First-principles data

Crystal	Symmetry	System	Method	Remark	Total magnetic moment per atom [μ_B/atom]
BaLaMn2S5	P4/mmm	+1.5% biaxial strain in the (001) plane	HSE12s	-	1.00
Co4Au5	I4/mmm	ferromagnetic configuration	GGA-PBEsol	-	0.81
CrIr3	Pm-3m	-0.75% axial strain in the [111] direction	LDA	-	0.25
Fe3Pb	P4mm	-	GGA-PBEsol	not the ground state; doubtful: it relaxed to a cell whose proportions differ from the given one's by over 8%	0.00
Ca2MnZnO2SeS	P3m1	-	r²SCAN	-	0.62
MoVTe4	P-3m1	-	rev-vdW-DF2	-	0.14
Co5PdNi2	R3m	at 15 GPa	r²SCAN	-	1.34
Fe2Pd5	C2/c	-2.4% axial strain in the [010] direction	GGA-PBEsol	-	1.13